Cu2HgSiTe3Se(010) surface in Cm
functional: DFT (r2SCAN)
surface energy: 0.4 J/m^2